We ran r2SCAN on an Pb atom inserted into amorphous InGaZnO4 (charge +2, mean over cells' lowest sites) (remark: this method missed its lab check; a learned potential made the glass) and found that its distance from Pb to its nearest neighbor is 2.24 angstrom. We ran r2SCAN on an extra lead atom in fluorosilicate glass (SiOF) with F content of 7% (charge +1, mean over cells' lowest sites) (remark: this method missed its lab check; the glass is a bond-switching model) and found that its distance from Pb to its nearest neighbor is 2.65 angstrom.